Calculated properties

Formula & Space group & Case & Theory & Remark & Result \\
\hline
In3TlS5 (100) & C2/m, no. 12 & TlS termination above In, from the bulk band edges & HSE06 & - & electron affinity χ 4.0 eV \\
Sb2Si3O9 & P63/m & - & r²SCAN+rVV10 & - & closest Si–O contact distance 1.61 Å; closest Sb–O contact distance 1.99 Å \\
ScCuBaS3 & Cmcm, no. 63 & self-trapped hole & r2SCAN & no self-trapped carrier was found & self-trapping energy 0.00 eV \\
GeTe2 (001) & I-42d, no. 122 & half a layer of Ge termination above 2 Te & r²SCAN+rVV10 & - & averaged surface energy E_surf 0.37 J/m2; mean direction-averaged surface stress (tensile positive) 0.5 N/m \\
FexSn1−xPt3 (x = 0.75) & Pm-3m, no. 221 & random alloy & r2SCAN & - & average sphere-integrated spin moment magnitude per Fe atom 3.63 Bohr magnetons; average sphere-integrated spin moment magnitude per Pt atom 0.10 Bohr magnetons \\
Ir3Si5 & P2_1/c, no. 14 & N_Si, lattice site 4e (0.45, 0.22, 0.31), growth environment where the defect forms most readily & r²SCAN with HSE06 band edges & - & defect formation energy ΔHD,q (q = -1, EF = EV) 5.69 eV; defect formation energy ΔHD,q (q = -2, EF = EV) 6.89 eV; defect formation energy ΔHD,q (q = -3, EF = EV) 8.18 eV \\
GaCu2RuSc4 & R-3m, no. 166 & - & r2SCAN & - & cell volume per atom 17 Å³ per atom \\
MoZrN2 (100) & Pnma, no. 62 & Zr termination above N, N and Mo & r2SCAN & - & γ_surf 2.4 J/m2 \\
AlTi2C & R-3m, no. 166 & Al and Ti on each other's sites, charge: 0 & r2SCAN & - & E_f (close antisite pair) 2.42 eV \\
L21 InMnCu2 (110) & - & InMnCu2 termination above InMnCu2 & r2SCAN & - & magnetization integrated within the sphere around each topmost Mn atom 4.21 Bohr magnetons \\
V2SiO4 & Pnma, no. 62 & neutral Va_V, lattice site 4a (0 0 0), μ_V at the V-rich limit & r²SCAN+U & - & formation enthalpy 1.2 eV \\
wurtzite GaAs & - & O_As & r²SCAN with HSE06 band edges & further charges may be stable & zero-phonon transition energy for hole capture by the q = -1 defect 0.83 eV; structural relaxation energy after a defect of charge -1 captures a hole 0.18 eV; average vibrational quantum for hole capture by a center of charge -1 29 meV; ΔEb (classical, nonradiative hole capture, q = -1) 0.57 eV; peak photon energy emitted if hole capture by the -1 charge state is radiative 0.65 eV; full width at half maximum of the emission band at 300 K for hole capture at charge -1 0.24 eV \\
DyBa2SbO6 & Fm-3m, no. 225 & Vac_Dy, at the allowed chemical potentials that minimize its formation energy & r²SCAN with HSE06 band edges & further charges may be stable & defect formation energy ΔHD,q (q = +1, EF = EV) 3.14 eV; defect formation energy ΔHD,q (q = 0, EF = EV) 4.43 eV; defect formation energy ΔHD,q (q = -1, EF = EV) 6.31 eV; defect formation energy ΔHD,q (q = -2, EF = EV) 6.77 eV; defect formation energy ΔHD,q (q = -3, EF = EV) 8.04 eV \\
Cu2HgSnSe4 & Pmn21 & (100) surface, ending in Cu2Se2 over HgSnSe2 & r²SCAN+rVV10 & - & WF 5.5 eV \\
ThGeSe (001) & I4/mmm, no. 139 & Se termination above Th & r2SCAN & - & surface relaxation Δz of the outer Se atoms (relative to the slab center, outward positive) 0.07 Å \\
Ti6Sr2O13 (001) & C2/m, no. 12 & Sr (out of SrTi) termination above O, from the bulk band edges & HSE06 & - & ionization potential (IP) 3.1 eV \\
Co2B & I4/mcm, no. 140 & Co vacancy diffusion, path: the easiest that leads in all three directions & r²SCAN on a learned potential's paths & - & Em (3D) 1.84 eV \\
Ta2CrO6 (001) & P4_2/mnm, no. 136 & half a layer of CrO2 termination above TaO2 & r2SCAN & - & γ_surf 1.5 J/m2 \\
L12 SnPd3 & - & neutral Vac_Pd, in the palladium-rich limit & r2SCAN & - & formation enthalpy 1.2 eV \\
Te2SO7 (110) & Pmn2_1, no. 31 & 2 O termination above O, from the bulk band edges & r²SCAN+rVV10 & - & electron affinity χ 3.6 eV \\
Ni4Ge3Si & P2_1/m, no. 11 & dilute V solute & r2SCAN & it replaces Ni & dissolution energy at saturation 1.16 eV; volume change ΔV 5.4 Å³ per solute atom; μ_solute 1.1 Bohr magnetons \\
hexagonal BN & - & diffusion of interstitial Si, q=0, unpaired electrons: 2 & HSE06 & - & migration barrier in the (0 0 1) plane 0.17 eV \\
GaInBa2O5 & Imma, no. 74 & Vac_In & r²SCAN with HSE06 band edges & - & no-phonon line energy for electron trapping by the defect in charge state -2 1.83 eV; structural relaxation energy after a defect of charge -2 captures an electron 0.89 eV; ⟨ħω⟩ (e⁻ capture, initial q = -2) 45 meV; lower bound on the Huang–Rhys factor S for electron capture in charge state -2 19.7; classical energy barrier to non-radiative electron capture by the defect in charge state -2 0.25 eV; emission peak energy for radiative electron capture in charge state -2 0.94 eV \\
ZnSr2P2 & Ibam, no. 72 & Li_Sr, at the allowed chemical potentials that minimize its formation energy & r²SCAN+rVV10 with HSE06 band edges & - & defect formation energy ΔHD,q (q = 0, EF = EV) 1.56 eV; defect formation energy ΔHD,q (q = -1, EF = EV) 1.59 eV \\